r²SCAN-D4//ωB97X-D3(BJ) gives the gas-phase protolysis CoCp2 + HI → CoCpI + CpH (remark: the same calculation in ωB97M-V missed its lab check on activation energies) a transition-state enthalpy at 298 K (relative to the separated reactants, doublet path, step 2 of 2) of 26.8 kJ/mol.